Relaxed structures from a DFT study of an O vacancy near the interface of orthorhombic HfO2(100) on amorphous SiO2

They can include metastable forms and reference structures, such as a clean host or a free molecule. Learned potentials proposed many of the starting structures, and made any amorphous part.

A periodic cell (Hf100O347Si74), relaxed in HSE06:
521
Lattice="11.312 11.2991 0 -11.2096 11.2991 0 0 0 25.829" pbc="T T T"
O -1.604 7.96 0.006
O -0.077 10.205 0.036
O -1.55 19.251 0
O -0.026 21.503 0.026
O -4.462 12.348 0.064
O 6.775 12.365 0.147
O 2.896 5.982 0.155
O -6.318 7.639 0.22
O 4.965 7.61 0.226
O -1.918 13.16 0.226
O 2.926 17.303 0.153
O 0.361 6.762 0.31
O -4.017 8.838 0.257
O 7.263 8.825 0.265
O 9.336 13.206 0.3
O 0.402 18.049 0.316
O -8.797 10.917 0.393
O 2.471 10.893 0.372
O -6.284 15.448 0.37
O 4.93 15.442 0.423
Hf -8.807 13.126 0.943
Hf -2.124 15.378 0.908
Hf -2.177 4.112 0.955
Hf 1.103 4.959 0.963
Hf 2.457 13.123 0.956
Hf 1.148 16.25 0.967
Hf -7.704 9.29 1.093
Hf 3.569 9.256 1.051
Hf -0.004 8.559 1.193
Hf -4.445 10.689 1.231
Hf 6.814 10.665 1.245
Hf 0.053 19.858 1.181
Hf 4.637 5.838 1.296
Hf -5.303 14.068 1.285
Hf 4.672 17.167 1.284
Hf -3.064 7.371 1.396
Hf -0.783 11.895 1.418
Hf 10.483 11.896 1.427
Hf 5.938 14.084 1.355
Hf -2.996 18.66 1.398
O -2.499 10.692 1.738
O 8.765 10.699 1.743
O -6.969 12.905 1.761
O 4.28 12.902 1.791
O -0.342 14.976 1.83
O -0.388 3.703 1.852
O -4.705 6.181 1.875
O 1.868 8.423 1.875
O -4.642 17.491 1.875
O 1.911 19.72 1.897
O 0.945 1.085 2.443
O 2.019 3.379 2.429
O 5.313 10.046 2.379
O -5.932 10.051 2.386
O 0.992 12.381 2.444
O -3.544 14.615 2.365
O 7.724 14.617 2.421
O 2.065 14.68 2.442
O -1.313 19.194 2.548
O -2.405 5.586 2.574
O 3.191 5.558 2.639
O -7.104 7.873 2.644
O -1.374 7.897 2.551
O 4.158 7.866 2.638
O -2.344 16.872 2.565
O 3.26 16.856 2.65
O -0.265 10.182 2.668
O -4.732 12.312 2.679
O 6.521 12.302 2.717
O -0.208 21.48 2.663
O 0.717 6.128 2.938
O 0.774 17.406 2.938
O -3.775 8.622 2.987
O 7.487 8.637 2.977
O -8.232 10.681 3.014
O 3.02 10.689 3.031
O -5.922 15.32 2.973
O 5.346 15.294 3.03
O -1.488 1.615 3.105
O -1.446 12.917 3.088
Hf 0.261 2.832 3.606
Hf -4.229 5.091 3.64
Hf 2.42 7.294 3.6
Hf -6.603 11.81 3.579
Hf 4.646 11.804 3.593
Hf 0.312 14.127 3.602
Hf -4.174 16.389 3.618
Hf 2.471 18.587 3.608
Hf -2.021 9.65 3.702
Hf 9.243 9.654 3.699
Hf 5.64 8.551 3.949
Hf 3.426 4.052 3.996
Hf -0.995 6.274 4.013
Hf -5.62 8.553 3.954
Hf -9.993 10.828 3.969
Hf 1.264 10.829 3.972
Hf -3.286 13.099 3.994
Hf 7.974 13.1 4.011
Hf 3.475 15.349 4.012
Hf -0.944 17.567 4.006
O -7.713 13.261 4.444
O -0.953 4.221 4.519
O -5.453 6.497 4.479
O 5.812 6.495 4.469
O 1.254 8.745 4.497
O -3.192 11.054 4.512
O 8.078 11.052 4.525
O 3.548 13.26 4.465
O -0.902 15.513 4.513
O 1.309 20.045 4.499
O 0.517 1.278 5.008
O -1.727 8.07 5.045
O -6.21 10.316 5
O 5.054 10.311 5.006
O 0.562 12.578 5.01
O -3.93 14.846 5.019
O 7.328 14.852 5.049
O -1.675 19.369 5.038
O 2.746 5.8 5.099
O 2.794 17.096 5.106
O 1.678 3.533 5.203
O -2.823 5.802 5.201
O -7.33 8.047 5.237
O 3.933 8.048 5.238
O -0.587 10.333 5.246
O 1.726 14.828 5.215
O -2.771 17.098 5.193
O -0.53 21.633 5.24
O -5.052 12.592 5.281
O 6.216 12.59 5.309
O 0.177 6.512 5.72
O -4.334 8.793 5.674
O 6.926 8.789 5.67
O -8.8 11.044 5.705
O 2.456 11.043 5.717
O -2.082 13.315 5.738
O 9.186 13.322 5.747
O -6.543 15.548 5.696
O 4.71 15.548 5.717
O 0.227 17.806 5.715
Hf 0.123 19.892 6.248
Hf -2.194 4.068 6.279
Hf 4.554 6.319 6.255
Hf 0.073 8.596 6.252
Hf 6.825 10.845 6.262
Hf -4.437 10.85 6.255
Hf -8.915 13.088 6.253
Hf 2.345 13.085 6.263
Hf -2.141 15.363 6.269
Hf 4.604 17.617 6.264
Hf 1.358 5.111 6.643
Hf -3.177 7.396 6.583
Hf -7.625 9.636 6.593
Hf 3.637 9.637 6.599
Hf -0.89 11.923 6.595
Hf 10.372 11.924 6.593
Hf -5.377 14.163 6.636
Hf 1.406 16.407 6.647
Hf -3.125 18.693 6.577
Hf 5.884 14.163 6.653
O -4.866 6.21 7.107
O 1.909 8.526 7.132
O -4.815 17.509 7.101
O 1.961 19.823 7.126
O -0.364 3.964 7.159
O -2.624 10.786 7.157
O 8.637 10.792 7.161
O -7.096 13.036 7.165
O 4.158 13.039 7.185
O -0.318 15.256 7.161
O 0.826 1.136 7.57
O -1.4 7.932 7.628
O -5.871 10.203 7.623
O 5.388 10.207 7.631
O 0.875 12.434 7.577
O -1.351 19.229 7.622
O 3.142 5.644 7.671
O -3.608 14.726 7.686
O 7.654 14.729 7.702
O 3.189 16.94 7.674
O -2.518 5.667 7.818
O -7.003 7.944 7.836
O 4.258 7.947 7.842
O -0.266 10.175 7.804
O -2.467 16.961 7.811
O -0.216 21.471 7.794
O 1.983 3.378 7.902
O -4.714 12.453 7.931
O 2.027 14.678 7.922
O 6.544 12.457 7.951
O 0.765 6.24 8.337
O -3.762 8.529 8.324
O 7.496 8.532 8.32
O 0.812 17.539 8.332
O -1.524 1.745 8.41
O -8.195 10.781 8.351
O 3.066 10.777 8.367
O -1.475 13.039 8.409
O -5.975 15.24 8.4
O 5.284 15.24 8.418
Hf 0.178 2.876 8.919
Hf -4.346 5.198 8.891
Hf 2.492 7.405 8.861
Hf -2.071 9.699 8.858
Hf 9.187 9.701 8.854
Hf -6.492 11.938 8.92
Hf 4.768 11.94 8.937
Hf 0.23 14.164 8.926
Hf -4.297 16.497 8.881
Hf 2.543 18.696 8.855
Hf -10.043 10.78 9.126
Hf 1.22 10.776 9.141
Hf -1.093 6.397 9.169
Hf -1.044 17.693 9.162
Hf 3.411 4.026 9.324
Hf -5.584 8.667 9.269
Hf 5.677 8.673 9.275
Hf -3.316 13.214 9.32
Hf 7.948 13.218 9.331
Hf 3.461 15.316 9.339
O 1.256 20.028 9.642
O -5.593 6.575 9.674
O 5.673 6.578 9.673
O 1.204 8.729 9.659
O -0.992 4.334 9.809
O -0.929 15.628 9.816
O -3.024 11.216 9.938
O 8.247 11.222 9.945
O 3.568 13.248 9.986
O -7.695 13.255 9.956
O 0.628 1.219 10.075
O 0.686 12.516 10.087
O 2.719 5.819 10.236
O -1.706 8.14 10.221
O -6.118 10.434 10.21
O 5.152 10.44 10.223
O 2.762 17.11 10.236
O -1.652 19.435 10.208
O -0.599 10.342 10.342
O -0.545 21.64 10.326
O -2.887 5.956 10.377
O -3.94 15 10.376
O 7.319 15.005 10.389
O -2.836 17.249 10.366
O -7.399 8.168 10.508
O 3.867 8.176 10.526
O 1.595 3.536 10.589
O -5.057 12.752 10.581
O 6.211 12.755 10.601
O 1.651 14.822 10.626
O -4.297 8.922 10.943
O 6.97 8.927 10.944
O -0.005 6.548 11.005
O -6.579 15.597 11.026
O 4.679 15.596 11.038
O 0.044 17.838 11
O -2.155 2.21 11.13
O -9.005 10.818 11.09
O 2.253 10.812 11.118
O -2.108 13.499 11.124
Hf 4.438 6.391 11.42
Hf 0.107 8.639 11.432
Hf 4.48 17.682 11.417
Hf 0.165 19.934 11.41
Hf -2.261 4.266 11.472
Hf 2.206 12.846 11.505
Hf -9.05 12.854 11.473
Hf -2.207 15.559 11.464
Hf -4.565 10.928 11.629
Hf 6.695 10.931 11.65
Hf 9.988 11.713 11.642
Hf -1.278 11.708 11.656
Hf 1.229 5.261 11.833
Hf -3.069 7.538 11.826
Hf 1.262 16.545 11.843
Hf -3.013 18.836 11.812
O -4.912 6.346 12.137
O 6.353 6.346 12.14
Hf -5.323 14.346 12.073
Hf 5.93 14.346 12.086
O 1.794 8.223 12.306
Hf -7.938 9.468 12.28
Hf 3.316 9.473 12.333
O 1.852 19.511 12.277
O -0.448 3.991 12.48
O -0.414 15.272 12.511
O 0.283 1.49 12.576
O -2.843 11.05 12.561
O 8.428 11.061 12.561
O 0.323 12.775 12.587
O 2.996 5.819 12.811
O 3.04 17.09 12.807
O -1.412 8.168 12.882
O -0.326 10.294 12.924
O -7.753 12.32 12.919
O -2.452 17.091 12.945
O -1.354 19.47 12.855
O -0.258 21.597 12.894
O -2.515 5.789 12.967
O -6.112 10.362 13.029
O 3.494 12.299 12.964
O -6.674 7.719 13.138
O 5.153 10.368 13.068
O -5.143 12.566 13.086
O 6.116 12.57 13.1
O 1.893 3.295 13.223
O 4.6 7.722 13.159
O -3.755 15.093 13.186
O 7.489 15.095 13.201
O 1.902 14.561 13.302
Si 0.283 2.878 13.376
Si 0.291 14.147 13.419
Si -5.193 7.208 13.548
O -4.006 8.248 13.528
O 7.271 8.247 13.521
O -6.674 14.733 13.547
Si 6.084 7.207 13.554
O 4.557 14.708 13.559
Si -6.443 11.814 13.732
O 0.793 5.843 13.753
Si 4.824 11.826 13.769
O 0.84 17.138 13.761
Si -0.978 9.272 14.018
Si -0.912 20.574 13.983
Si -3.481 5.143 14.123
Si -3.403 16.439 14.107
O 2.698 9.848 14.208
O -8.554 9.855 14.15
Si 3.161 3.525 14.342
Si 2.263 6.134 14.304
Si 2.318 17.418 14.298
Si 3.197 14.805 14.382
O -4.821 5.989 14.59
O -4.734 17.286 14.593
O -0.267 2.7 14.831
O 0.286 8.729 14.848
O -0.356 13.903 14.836
O 0.354 20.024 14.804
O 2.89 4.895 15.144
O -2.11 9.623 15.126
O 9.169 9.624 15.088
O 2.501 7.437 15.207
Si 1.854 8.93 15.215
O 2.937 16.192 15.159
O 2.579 18.736 15.167
Si 1.926 20.223 15.154
O -6.474 11.962 15.358
O 4.824 12.006 15.396
O -8.362 13.658 15.423
O -2.501 16.276 15.434
O -2.615 4.983 15.473
O 2.917 13.663 15.496
O -10.842 11.629 15.959
O 0.363 11.589 15.992
Si -0.231 1.805 16.171
Si -0.263 13.051 16.209
Si -7.131 13.119 16.314
O -1.871 7.371 16.411
Si 4.169 13.153 16.373
O -1.736 18.674 16.388
O -6.155 14.421 16.482
Si -2.125 8.961 16.623
O 9.532 12.928 16.586
O 5.107 14.484 16.554
Si -2.037 20.26 16.581
Si -1.916 5.788 16.705
O 1.758 9.551 16.739
Si -1.822 17.092 16.67
O 1.841 20.838 16.672
O -1.767 12.825 16.756
O -0.503 5.06 17.021
O -0.411 16.384 17.04
Si 0.608 21.783 17.119
Si 0.498 10.473 17.181
O 0.579 13.972 17.232
O 0.567 2.684 17.265
O 7.535 14.422 17.35
O 7.75 9.155 17.386
O -0.875 9.629 17.412
O -3.741 14.375 17.367
O -0.803 20.989 17.359
O -3.504 9.229 17.481
Si -5.223 14.873 17.72
O -7.589 12.69 17.813
Si 6.076 14.932 17.772
O 3.749 12.704 17.882
Si 8.742 13.512 17.861
Si -2.535 13.532 17.989
O -2.645 16.886 18.023
Si -0.191 3.861 18.079
O -2.663 5.604 18.109
Si -0.121 15.161 18.073
O -5.184 16.455 18.095
O 6.127 16.508 18.185
O -10.388 11.314 18.477
O 0.675 11.353 18.538
O -1.522 3.137 18.692
O 8.147 12.27 18.686
O -1.467 14.507 18.715
Si 7.068 8.914 18.866
Si -3.93 17.106 18.931
Si -3.934 5.874 19.028
Si -4.189 8.988 18.958
O -3.14 12.456 19.013
O -5.737 14.044 19.003
O 5.604 14.083 19.06
O 7.272 7.371 19.246
O -5.816 9.041 19.18
O 5.466 9.077 19.201
O 0.722 4.384 19.274
O -3.899 7.449 19.338
Si -7.035 13.134 19.288
O 0.823 15.598 19.28
Si 4.313 13.163 19.351
O 1.306 18.156 19.643
O 1.325 6.943 19.681
O 7.839 9.923 19.867
O -3.576 10.076 20.007
Si 0.244 10.961 20.049
Si 8.509 11.382 19.977
O 0.585 20.627 19.995
Si 0.407 22.213 19.953
O 0.55 9.393 20.097
O 10.084 11.273 20.143
O -6.585 11.808 20.069
O 4.781 11.857 20.151
Si 1.225 5.464 20.33
Si -2.87 11.52 20.307
O -7.984 13.944 20.341
O -3.78 16.334 20.329
Si 1.248 16.701 20.344
O -3.79 5.115 20.439
O -8.208 8.656 20.361
O -1.288 11.26 20.417
O 3.353 13.969 20.397
O 3.103 8.755 20.459
Si 1.565 19.49 20.518
Si 1.564 8.265 20.586
Si -6.612 8.738 20.577
Si 4.715 8.787 20.632
O 2.702 5.113 20.853
O 2.717 16.412 20.916
O -10.1 11.669 21.112
O 1.09 11.792 21.123
O -6.106 15.498 21.224
O 5.153 15.649 21.228
O -6.079 7.403 21.327
O 5.217 7.419 21.347
O 7.997 12.171 21.261
Si 3.556 3.869 21.39
Si 3.637 15.211 21.433
O 0.248 5.516 21.625
Si -6.515 11.456 21.649
Si -4.585 15.796 21.615
O 0.259 16.767 21.632
O -6.286 9.875 21.678
O 5.117 9.922 21.723
Si 4.764 11.487 21.731
Si 6.652 15.931 21.704
O -3.843 14.417 22.021
O 1.071 19.212 22.038
O 1.07 7.946 22.098
Si -3.789 12.797 22.186
O 7.316 14.574 22.25
O 3.337 11.726 22.383
O -7.866 11.831 22.4
O -5.307 12.249 22.357
Si 7.298 12.981 22.425
Si -9.459 11.944 22.551
Si 1.769 11.97 22.558
O 5.799 12.404 22.565
Si 0.481 6.605 22.808
O -4.681 16.952 22.761
Si 0.497 17.886 22.789
O -4.761 5.774 22.851
Si 5.517 6.925 22.864
Si -5.802 7.017 22.878
O 3.304 3.671 22.982
O 3.428 14.982 23.028
O 1.371 2.1 23.146
O 1.464 13.438 23.162
O 4.14 6.608 23.637
O 1.244 10.88 23.647
O -3.042 12.631 23.646
O -0.859 18.018 23.648
O 4.135 17.994 23.639
O -0.882 6.727 23.658
O 6.236 8.105 23.74
O -5.097 8.227 23.717
O -9.951 10.851 23.651
O 1.65 6.196 23.825
O 8.159 12.708 23.771
O 1.667 17.524 23.823
Si 2.486 2.841 24.109
Si 2.584 14.148 24.134
Si 2.87 6.908 24.63
Si 2.868 18.252 24.644
O -7.895 13.051 24.944
O 3.386 13.038 24.963
O 2.712 8.439 25.117
Si -3.265 13.174 25.141
Si -1.1 6.418 25.249
Si 5.902 8.625 25.215
Si -5.393 8.672 25.222
Si -10.091 11.046 25.232
Si 1.165 11.049 25.233
Si -1.052 17.708 25.242
O 2.702 19.773 25.157
Si 7.968 13.214 25.264
O 1.857 3.562 25.478
O -0.614 4.779 25.518
O -3.748 14.674 25.517
O 1.939 14.861 25.498
O -0.556 16.066 25.496
O -6.062 10.093 25.612
O 5.229 10.055 25.581
O 7.472 14.709 25.622
O 0.595 1.209 25.746
O -2.65 5.877 25.8
O 0.659 12.511 25.757
O -2.597 17.164 25.796
